Within HSE06, HgVO3 (space group P-1) is found to have a calculated direct band gap of 3.08 eV.